Q: What does DFT (PBE) give for Al<sub>2</sub>CaGe<sub>2</sub> in P-3m1?
A: The density ρ is 3.63 g cm⁻³, the energy relative to competing phases is -94 meV atom⁻¹, the cohesion energy is 3.64 eV per atom and the DOS at E<sub>F</sub> is 0.12 per eV per atom.

Q: What does r2SCAN+rVV10 give for CrLiK<sub>2</sub>I<sub>6</sub> in C2/m?
A: The density ρ is 4.33 g cm⁻³, the cohesion energy is 2.72 eV per atom and the DOS at E<sub>F</sub> is 0.272 per eV per atom.

Task: estimate the r2SCAN meta-GGA result for Al<sub>3</sub>Au<sub>2</sub>CuSc<sub>3</sub> in P-62m.
Answer: density ρ 7.02 g cm⁻³, cohesion energy 4.47 eV per atom and DOS at E<sub>F</sub> 0.31 per eV per atom

Q: What does r2SCANh give for rutile-type IrO<sub>2</sub>?
A: The density ρ is 11.75 g cm⁻³.
In experiments on it, the density is 11.66 g/cm³ (tetragonal).

Task: estimate the r2SCAN meta-GGA result for HfRhSi in Pnma.
Answer: density ρ 10.97 g cm⁻³, cohesion energy 6.61 eV per atom and DOS at E<sub>F</sub> 0.64 per eV per atom

Task: estimate the r2SCAN meta-GGA result for RuCeLi in Pnma.
Answer: density ρ 6.99 g cm⁻³, cohesion energy 4.19 eV per atom and DOS at E<sub>F</sub> 0.56 per eV per atom

Q: What does DFT (PBE) give for NiLaSiH in I4<sub>1</sub>md?
A: The density ρ is 6.02 g cm⁻³, the energy relative to competing phases is 131 meV atom⁻¹, the cohesion energy is 4.55 eV per atom and the DOS at E<sub>F</sub> is 0.72 per eV per atom.

Q: What does r2SCAN+U give for CrAl<sub>2</sub>GaO<sub>6</sub> in Cmc2<sub>1</sub>?
A: The density ρ is 4.70 g cm⁻³ and the energy relative to competing phases is 55 meV atom⁻¹.

Q: What does r2SCAN+U give for MnSr<sub>2</sub>O<sub>3</sub>F in P4/nmm?
A: The density ρ is 5.11 g cm⁻³ and the energy relative to competing phases is 26 meV atom⁻¹.

Q: What does r2SCAN+D3 give for Br in R-3m?
A: The density ρ is 4.88 g cm⁻³, the energy relative to competing phases is 499 meV atom⁻¹ and the DOS at E<sub>F</sub> is 1.12 per eV per atom.
In the lab, Br (solid, Cmce) shows a density of 4.1 g/cm³ (solidified).

Q: What does r2SCAN meta-GGA give for Al<sub>8</sub>Ni<sub>4</sub>Co in R-3m?
A: The density ρ is 4.70 g cm⁻³, the energy relative to competing phases is 75 meV atom⁻¹, the cohesion energy is 4.52 eV per atom and the DOS at E<sub>F</sub> is 0.40 per eV per atom.

Task: estimate the r2SCAN+rVV10 result for CdMg<sub>3</sub>Te<sub>4</sub> in P-43m.
Answer: density ρ 4.29 g cm⁻³, energy relative to competing phases 2 meV atom⁻¹ and cohesion energy 3.00 eV per atom

Task: estimate the r2SCAN+U result for FeKO<sub>2</sub> in P2<sub>1</sub>2<sub>1</sub>2<sub>1</sub>.
Answer: density ρ 3.29 g cm⁻³

Q: What does r2SCAN+D4 give for Ra2P2PoS5 in P-1?
A: The density ρ is 5.10 g cm⁻³.

Q: What does r2SCAN meta-GGA give for Cu<sub>2</sub>SrO<sub>2</sub> in I4<sub>1</sub>/amd?
A: The density ρ is 5.62 g cm⁻³, the energy relative to competing phases is 29 meV atom⁻¹ and the cohesion energy is 4.58 eV per atom.
Experimentally, it has a density of 5.54 g/cm³ (single crystal, X-ray density, X-ray diffraction).

Task: estimate the r2SCAN+rVV10 result for Cd<sub>2</sub>AgTlSe<sub>4</sub> in I-4.
Answer: density ρ 6.20 g cm⁻³, energy relative to competing phases 22 meV atom⁻¹ and cohesion energy 2.83 eV per atom

Q: What does DFT (PBE) give for HfGa4 in P4/nmm?
A: The density ρ is 8.54 g cm⁻³, the cohesion energy is 3.67 eV per atom and the DOS at E<sub>F</sub> is 0.32 per eV per atom.

Task: estimate the DFT (PBE) result for Gd3Ni2 in Cmcm.
Answer: density ρ 8.03 g cm⁻³, energy relative to competing phases 86 meV atom⁻¹, cohesion energy 4.36 eV per atom and DOS at E<sub>F</sub> 0.93 per eV per atom

Task: estimate the DFT (PBE) result for IrCo<sub>4</sub>MnTa<sub>2</sub> in P4/mmm.
Answer: density ρ 13.69 g cm⁻³, energy relative to competing phases 36 meV atom⁻¹, cohesion energy 6.22 eV per atom and DOS at E<sub>F</sub> 0.76 per eV per atom

Q: What does r2SCAN meta-GGA give for AuPH in R-3m?
A: The density ρ is 5.11 g cm⁻³, the energy relative to competing phases is 59 meV atom⁻¹ and the cohesion energy is 3.10 eV per atom.

Task: estimate the r2SCAN meta-GGA result for NiScSi<sub>2</sub> in Cmcm.
Answer: density ρ 4.51 g cm⁻³, energy relative to competing phases -11 meV atom⁻¹, cohesion energy 5.28 eV per atom and DOS at E<sub>F</sub> 0.36 per eV per atom

Q: What does r2SCAN+rVV10 give for HgLaCsS<sub>3</sub> in Cmcm?
A: The density ρ is 5.21 g cm⁻³ and the cohesion energy is 4.06 eV per atom.

Task: estimate the r2SCAN+U result for PdNi<sub>2</sub>O<sub>3</sub> in P-3m1.
Answer: density ρ 7.59 g cm⁻³ and energy relative to competing phases 177 meV atom⁻¹

Q: What does DFT (PBE) give for OsLaP in P4/nmm (spin-unpolarized)?
A: The density ρ is 8.89 g cm⁻³, the cohesion energy is 6.19 eV per atom and the DOS at E<sub>F</sub> is 0.21 per eV per atom.